Simulation summary

* MgCdZn<sub>3</sub>S<sub>5</sub> in R3m: hybrid DFT (HSE06) lowest optical phonon at the zone centre (negative if imaginary) 36.78 cm⁻¹
* SiGeO4 in I-4m2: DFT (r2SCAN) lowest optical phonon at the zone centre (negative if imaginary) 268.3 cm⁻¹, mean lattice thermal conductivity at 300 K 37.61 W/(m K), lattice thermal conductivity across the c axis at 300 K 38.00 W/(m K), lattice thermal conductivity along the c axis at 300 K 36.82 W/(m K), mean lattice thermal conductivity at 300 K with a single isotope of each element 38.59 W/(m K)
* HfZrSi in P4/nmm: PET-OMat-S (machine-learned potential) lowest optical phonon at the zone centre (negative if imaginary) 92.98 cm⁻¹
* Fe<sub>3</sub>Ni<sub>4</sub>Ge in P4/mmm, at 8 GPa: DFT (PBEsol) lowest optical phonon at the zone centre (negative if imaginary) 147.2 cm⁻¹
* Nb<sub>4</sub>B<sub>2</sub>SnTe in P-6m2, +2.4% uniaxial strain along [11-20]: DFT (r2SCAN) lowest optical phonon at the zone centre (negative if imaginary) 87.74 cm⁻¹
* ScIn<sub>3</sub>GaN<sub>5</sub> in R3m: DFT (r2SCAN) lowest optical phonon at the zone centre (negative if imaginary) 51.90 cm⁻¹
* Ti<sub>3</sub>Au in P4/mmm, -1% biaxial strain in the (001) plane: EAM (force field) (remark: doubtful: it relaxed to a cell whose proportions differ from the given one's by over 8%) lowest optical phonon at the zone centre (negative if imaginary) 76.94 cm⁻¹
* Nb<sub>4</sub>Ta<sub>4</sub>SiGe<sub>3</sub> in Amm2: DFT (r2SCAN) lowest optical phonon at the zone centre (negative if imaginary) -47.29 cm⁻¹